Calculated properties

Compound  Symmetry  System  Method  Remark  Potential of zero charge in RPBE [V]  Double layer's capacitance in RPBE [μF/cm²]
tetragonal Cu2Ni5V  I4/mmm  face: (1 1 4)  RPBE  on (114)  -0.10  21.1